Al20Ga6Na2NiO41 (C2/m, No. 12); r2SCAN; largest atomic moment 1.62 μB; lead of parallel spins over the best other order -8 meV per magnetic atom